Computed values

HSEsol gives Zn$_{2}$Ni$_{3}$Y (Cmmm) a density of states within about 0.4 eV of the Fermi energy of 0.429 states/eV per atom.

r2SCAN gives a neutral cobalt-site vacancy (site 1 of 2) in Co$_{4}$B$_{3}$ (C2/c) (42 atoms per supercell) a density of states within about 0.4 eV of the Fermi energy of 0.604 states/eV per atom, a spin polarisation near the Fermi level of -39.22 %, a net spin magnetic moment per cell of 21.08 Bohr magnetons and a highest spin moment of any atom of 1.251 Bohr magnetons.

r2SCAN+rVV10 gives TaTe$_{2}$Se$_{2}$ (Pma2) a density of states within about 0.4 eV of the Fermi energy of 0.286 states/eV per atom.

LDA predicts that S substituting for Te (3-fold site) in Fe3Te4 (R-3) (1 in 16) has a density of states within about 0.4 eV of the Fermi energy of 0.870 states/eV per atom, a spin polarisation near the Fermi level of 6.37 %, a net spin magnetic moment per cell of 20.51 Bohr magnetons and a highest spin moment of any atom of 1.901 Bohr magnetons.

PBEsol predicts that ordered CaAl$_{3.5}$Ga$_{0.5}$ (C222) has a density of states within about 0.4 eV of the Fermi energy of 0.339 states/eV per atom and a highest Γ-point phonon frequency of the simulation cell of 403.1 1/cm.

r2SCAN+SOC gives sodium on the titanium site in MoSi2-type PdTi$_{2}$ (I4/mmm) (on 1 of 18 sublattice sites) a density of states within about 0.4 eV of the Fermi energy of 0.799 states/eV per atom.

LDA gives Cr$_{2}$Mo$_{3}$N$_{5}$ (P$\bar{6}$m2) a density of states within about 0.4 eV of the Fermi energy of 0.643 states/eV per atom.

r2SCAN+SOC predicts that a neutral sulfur-site vacancy (next to 1 Mo and 2 V) in a sheet of VMoS$_{4}$ (36 atoms per supercell) has a density of states within about 0.4 eV of the Fermi energy of 0.391 states/eV per atom.